First-principles data

Ru(0001), with a quarter layer of O in hcp hollows (2×2), intact adsorbed Hf(NMe2)4, coverage 0.99 per nm² / r2SCAN on r2SCAN+rVV10 geometries / WF after adsorption: 3.90 eV